The N_i–N_C center in 4H-CSi (at the k site of the C sublattice, magnetization 1 μB (charge state +1) and 0 μB (charge state 0), metastable geometry in charge state 0) was studied in HISS + one-dimensional multiphonon theory with HSE06 coupling (remark: it has rearranged away from the named sites; the carrier changes its orbital on the way; from an extrapolated curve; such values missed their lab check badly, and real capture can be far faster), where its σp (direct multiphonon, 300 K, q = 0) equals 3.5e-15 cm².
Within r²SCAN + one-dimensional multiphonon theory with HSE06 coupling, the Mg_Ga–Cd_Ga center in wurtzite GaN (P6_3mc) (overall spin moment 2 μB when the defect charge is 0, 1 μB when it is -1) (remark: from an extrapolated curve; near or past the s-wave limit, so it only shows fast capture; such values missed their lab check badly, and real capture can be far faster) is found to have a σp (direct multiphonon, 300 K, q = -1) of 2.5e-13 cm².
The Cu_i–Sc_Hf center in baddeleyite-type HfO2 (overall spin moment 1 μB when the defect charge is +1, 0 μB when it is 0) was studied in r²SCAN + one-dimensional multiphonon theory with HSE06 coupling (remark: other routes probably dominate; depends on where the coupling is taken; such values missed their lab check badly, and real capture can be far faster), where its direct NMP electron capture cross section, 300 K, charge state +1 equals 9.9e-19 cm².
C on Si's site next to interstitial Na in diamond cubic Si (Fd-3m) (net spin 1 μB at charge 0 and 0 μB at charge -1) was studied in HSE06 + one-dimensional multiphonon theory (remark: one charge is never the lowest (negative U); the pair isn't bound at some charges; such values missed their lab check badly, and real capture can be far faster), where its direct NMP electron capture cross section, 300 K, charge state 0 equals 5.5e-16 cm², its direct NMP electron capture cross section, 150 K, charge state 0 equals 6.8e-17 cm², its direct NMP electron capture cross section, 450 K, charge state 0 equals 1.5e-15 cm², its direct multiphonon electron capture coefficient at 300 K for the defect in charge state 0 equals 1.1e-08 cm³/s and its Eσ for electron capture near 300 K, initial charge state q = 0 equals 0.07 eV.
Within HSE06 + one-dimensional multiphonon theory, Zn on In's site in bixbyite In2O3 (Ia-3) (on the In site with 6 O neighbours at a mean 2.19 Å, net spin 1 μB at charge 0 and 0 μB at charge -1, in a metastable form at charge 0) (remark: the same atoms are lower as another defect; other routes probably dominate; such values missed their lab check badly, and real capture can be far faster) is found to have a direct NMP electron capture cross section, 300 K, charge state 0 of 2.6e-20 cm², a direct NMP electron capture cross section, 150 K, charge state 0 of 1.5e-20 cm², a direct NMP electron capture cross section, 450 K, charge state 0 of 3.3e-20 cm², a direct multiphonon electron capture coefficient at 300 K for the defect in charge state 0 of 6.4e-13 cm³/s and an Eσ for electron capture near 300 K, initial charge state q = 0 of 0.02 eV.
Within r²SCAN + one-dimensional multiphonon theory with HSE06 coupling, the Hf_Al defect in wurtzite AlN (overall spin moment 0 μB when the defect charge is +1, 1 μB when it is 0) (remark: such values missed their lab check badly, and real capture can be far faster) is found to have a direct NMP electron capture cross section, 300 K, charge state +1 of 3.9e-14 cm².
Within DD-r²SCAN + one-dimensional multiphonon theory with HSE06 coupling, the Sn_Zr defect in monoclinic O2Zr (P2_1/c) (overall spin moment 0 μB when the defect charge is 0, 1 μB when it is -1) (remark: one charge is never the lowest (negative U); from an extrapolated curve; near or past the s-wave limit, so it only shows fast capture; such values missed their lab check badly, and real capture can be far faster) is found to have a direct NMP electron capture cross section, 300 K, charge state 0 of 1.4e-13 cm².
Within DD-r²SCAN + one-dimensional multiphonon theory with HSE06 coupling, the V_O–V_O center in α-Al2O3 (overall spin moment 1 μB when the defect charge is -1, 0 μB when it is -2) (remark: such values missed their lab check badly, and real capture can be far faster) is found to have a direct NMP electron capture cross section, 300 K, charge state -1 of 5.2e-16 cm².
The Ni_La defect in hexagonal La2O3 (overall spin moment 4 μB when the defect charge is +1, 3 μB when it is 0) was studied in HISS + one-dimensional multiphonon theory with HSE06 coupling (remark: the same atoms are lower as another defect; the host also self-traps holes; from an extrapolated curve; such values missed their lab check badly, and real capture can be far faster), where its σp (direct multiphonon, 300 K, q = 0) equals 1e-14 cm².
P on O's site in beta-Ga2O3 (C2/m) (on the O site with 3 Ga neighbours at a mean 1.91 Å, net spin 0 μB at charge +3 and 1 μB at charge +2, in a metastable form at charge +3) was studied in HSE06 + one-dimensional multiphonon theory (remark: it has rearranged away from the named sites; one charge is never the lowest (negative U); from an extrapolated curve; such values missed their lab check badly, and real capture can be far faster), where its direct NMP electron capture cross section, 300 K, charge state +3 equals 1.3e-14 cm², its direct NMP electron capture cross section, 150 K, charge state +3 equals 9.6e-15 cm², its direct NMP electron capture cross section, 450 K, charge state +3 equals 2e-14 cm², its direct multiphonon electron capture coefficient at 300 K for the defect in charge state +3 equals 3e-07 cm³/s and its Eσ for electron capture near 300 K, initial charge state q = +3 equals 0.03 eV.
Within r²SCAN + one-dimensional multiphonon theory with HSE06 coupling, the V_In–Ga_Zn center in GaInO4Zn (P2/m) (cation-ordered structure, In site coordinated by 6 O, average distance 2.19 Å, total magnetic moment 1 μB for q = -1 and 0 μB for q = -2) (remark: from an extrapolated curve; near or past the s-wave limit, so it only shows fast capture; such values missed their lab check badly, and real capture can be far faster) is found to have a σp (direct multiphonon, 300 K, q = -2) of 9.6e-14 cm².
Within DD-r²SCAN + one-dimensional multiphonon theory with HSE06 coupling, Al on Hf's site in HfZrO4 (Pc) (net spin 1 μB at charge 0 and 0 μB at charge -1) (remark: the same atoms are lower as another defect; the carrier changes its orbital on the way; the host also self-traps holes; from an extrapolated curve; near or past the s-wave limit, so it only shows fast capture; such values missed their lab check badly, and real capture can be far faster) is found to have a σp (direct multiphonon, 300 K, q = -1) of 3.3e-13 cm².